DFT results

formula & space group & functional & remark & bulk modulus [GPa] \\
\hline
monoclinic Ni$_4$Si$_3$Ge & Pm, #6 & GFN1-xTB (tight binding) & doubtful: it relaxed to a cell whose proportions differ from the given one's by over 8% & 91 \\